Simulation summary

the surface step SiH3Cl* → SiH3* + Cl* on the Ni termination of δ-Ni2Si(100) (cell axes b < a < c) covered beforehand with 2.9 CH2CHCH2 per nm² (surface cell area 1.05 nm²) was studied in harmonic transition-state theory on r2SCAN+rVV10//rev-vdW-DF2 (remark: the same calculation in rev-vdW-DF2 missed its lab check on clean surfaces' barriers; the barrier may be too high, as the path starts above the reactants' lowest state; the layer rearranges into a higher form than its reference, and a lower one may exist; the barrier may be too low, as DFT didn't follow the whole path), where its log₁₀ of the reaction probability per gas-surface collision at 300 °C, without blocking by the layer equals -1.6.

the reaction Rh(acac)(cod)* → Rh(cyclo[CH2CH2CHCHCH2CHCHCH])(acac)* + H* on Rh(111) precovered with 7.6 O per nm² (1.57 nm² cell, acac: acetylacetonate, cod: 1,5-cyclooctadiene) was studied in harmonic transition-state theory on RPBE//rev-vdW-DF2 (remark: the layer has a lower arrangement that the search missed; the layer rearranges into a higher form than its reference, and a lower one may exist; the search may have missed a lower arrangement of the layer; may be too fast, as any rise to the separated fragments isn't counted), where its log₁₀ of the reaction probability per gas-surface collision at 300 °C, without blocking by the layer equals -37.6.

Within harmonic transition-state theory on RPBE//rev-vdW-DF2, SiH3N(CH3)2* → N(CH3)2* + SiH3* on Si-terminated CoSi2(111) with 16.1 preadsorbed Si atoms/nm² (surface cell area 1.12 nm²) (remark: may be too fast, as any rise to the separated fragments isn't counted) is found to have a log10 of the reactive sticking coefficient at 300 °C of -12.6.

Within harmonic transition-state theory on RPBE//rev-vdW-DF2, AlCl3* → AlCl2* + Cl* on Al/Ni-terminated NiAl(110) with 3.0 (EtCp) per nm² already adsorbed (surface cell area 1.64 nm²) (remark: any barrier to entering the layer is left out; may be too fast, as any rise to the separated fragments isn't counted) is found to have a log₁₀ of the reaction probability per gas-surface collision at 300 °C, without blocking by the layer of -6.4.

Within harmonic transition-state theory on optB88-vdW//rev-vdW-DF2, the reaction Ru(chd)(CO)3* → Ru(chd)(CO)2* + CO* on Ru(10-15) precovered with 11.8 H per nm² (1.69 nm² cell, chd: 1,3-cyclohexadiene) (remark: the same calculation in rev-vdW-DF2 missed its lab check on clean surfaces' barriers; no saddle, as the path falls straight to the products; may be too fast, as any rise to the separated fragments isn't counted) is found to have a log₁₀ of the reaction probability per gas-surface collision at 300 °C, without blocking by the layer of 0.0.

Within harmonic transition-state theory on RPBE//rev-vdW-DF2, N2H4* → 2 NH2* on acac-precovered Ir(211) (1.6 acac/nm²) (1.82 nm² cell, acac: acetylacetonate) (remark: the layer has a lower arrangement that the search missed; the layer rearranges into a higher form than its reference, and a lower one may exist; the search may have missed a lower arrangement of the layer; any barrier to entering the layer is left out) is found to have a log₁₀ of the reaction probability per gas-surface collision at 300 °C, without blocking by the layer of 0.0.

Within harmonic transition-state theory on RPBE//rev-vdW-DF2, the decomposition of adsorbed Si3H8 to adsorbed SiH3SiH2SiH2 and adsorbed H on silicon-terminated C54 TiSi2(111) with 15.4 preadsorbed fluorine atoms per square nanometer (surface cell area 1.36 nm²) (remark: the layer has a lower arrangement that the search missed; the surface itself rearranges; counts from the reactant's rearranged layer; may include a further rebuilding of the surface) is found to have a log₁₀ of the reaction probability per gas-surface collision at 300 °C, without blocking by the layer of -26.2.

Within harmonic transition-state theory on RPBE//rev-vdW-DF2, the reaction AlH3(N(CH3)3)* → AlH3* + N(CH3)3* on Al-terminated γ-TiAl(110) precovered with 8.8 Cl per nm² (surface cell area 1.37 nm²) (remark: the layer has a lower arrangement that the search missed; the surface itself rearranges; counts from the reactant's rearranged layer; the search may have missed a lower arrangement of the layer; may include a further rebuilding of the surface; the layer is metastable; only an estimate, as no saddle converged; may be too fast, as any rise to the separated fragments isn't counted) is found to have a log₁₀ of the reaction probability per gas-surface collision at 300 °C, without blocking by the layer of -5.9.